Within r2SCAN meta-GGA, orthorhombic PdZr4C2 in Cmcm is found to have a ΔE_f of -0.79 eV atom⁻¹.
monoclinic SnAgTl2Te4 in C2 was studied in r²SCAN+rVV10, where its ΔE_f equals -0.20 eV atom⁻¹.
Within r²SCAN+rVV10, trigonal ReAgRbBr6 in P-31c is found to have a ΔE_f of -0.75 eV atom⁻¹.
Within r²SCAN+rVV10, triclinic CaFe(NO)(CN)5·4H2O in P-1 is found to have a ΔE_f of -0.54 eV atom⁻¹.
tetragonal AlLa4 in I4/m was studied in r2SCAN meta-GGA, where its ΔE_f equals -0.16 eV atom⁻¹.
orthorhombic Ni3Ca2Si2 in Pmma was studied in r2SCAN meta-GGA, where its ΔE_f equals -0.56 eV atom⁻¹.
hexagonal Ga4Co2Zr3 in P-6 was studied in r2SCAN meta-GGA, where its ΔE_f equals -0.58 eV atom⁻¹.
Na3MoCl6 in P-31c was studied in r²SCAN+U+rVV10, where its ΔE_f equals -1.78 eV atom⁻¹.
orthorhombic SnGa2Ir in Cmcm was studied in r2SCAN meta-GGA, where its ΔE_f equals -0.26 eV atom⁻¹.
SrCa4Ga2 in P21/m was studied in r2SCAN meta-GGA, where its ΔE_f equals -0.29 eV atom⁻¹.
rhombohedral AuNaI2 in R-3m was studied in r²SCAN+rVV10, where its ΔE_f equals -0.63 eV atom⁻¹.
ScTiAu6 in Pmm2 was studied in r2SCAN meta-GGA, where its ΔE_f equals -0.52 eV atom⁻¹.
Within r²SCAN+rVV10, monoclinic C10H6ClNO in P21/c is found to have a ΔE_f of -0.08 eV atom⁻¹.
Within r2SCAN meta-GGA, hexagonal Sn2Ir3Ba in P6/mmm is found to have a ΔE_f of -0.33 eV atom⁻¹.
orthorhombic AuNi3N in Cmmm was studied in r2SCAN meta-GGA, where its ΔE_f equals 0.00 eV atom⁻¹.
Within r²SCAN+rVV10, trigonal PaInTlCl6 in P-31c is found to have a ΔE_f of -1.75 eV atom⁻¹.
Within r2SCAN meta-GGA, cubic SnAgCu2 in Fm-3m is found to have a ΔE_f of 0.10 eV atom⁻¹.
tetragonal Cr5Mo4 in I4/mmm was studied in r2SCAN meta-GGA, where its ΔE_f equals 0.12 eV atom⁻¹.
Within r2SCAN meta-GGA, tetragonal AuAg2Sc3 in P4/mmm is found to have a ΔE_f of -0.47 eV atom⁻¹.
orthorhombic TlNa2AsS4 in Pmn21 was studied in r²SCAN+rVV10, where its ΔE_f equals -0.71 eV atom⁻¹.
tetragonal Bi4SnSr2 in I4/mmm was studied in r²SCAN+rVV10, where its ΔE_f equals -0.53 eV atom⁻¹.
monoclinic Y6P5F in C2/m was studied in r2SCAN meta-GGA, where its ΔE_f equals -2.02 eV atom⁻¹.
Within r2SCAN meta-GGA, monoclinic Al4Ag5 in C2/m is found to have a ΔE_f of -0.02 eV atom⁻¹.
Within r2SCAN meta-GGA, Y4MgGa3 in P4/mmm is found to have a ΔE_f of -0.52 eV atom⁻¹.
orthorhombic Al2PtZr in Cmcm was studied in r2SCAN meta-GGA, where its ΔE_f equals -0.98 eV atom⁻¹.
orthorhombic CaFeCmO4 in Cmc21 was studied in r²SCAN+U, where its ΔE_f equals -2.83 eV atom⁻¹.
tetragonal CuScY2 in P4mm was studied in r2SCAN meta-GGA, where its ΔE_f equals -0.06 eV atom⁻¹.
Within r2SCAN meta-GGA, hexagonal PdSc2 in P-62m is found to have a ΔE_f of -0.60 eV atom⁻¹.
Within r2SCAN meta-GGA, tetragonal AgRh2Ba5 in I4/mcm is found to have a ΔE_f of -0.22 eV atom⁻¹.
ScNiPtZn in F-43m was studied in r2SCAN meta-GGA, where its ΔE_f equals -0.71 eV atom⁻¹.
C5H3ClN2O2 in P21/c was studied in r²SCAN+rVV10, where its ΔE_f equals -0.06 eV atom⁻¹.
Within r2SCAN meta-GGA, tetragonal AlZn3Mg4Ba2 in P-4m2 is found to have a ΔE_f of -0.10 eV atom⁻¹.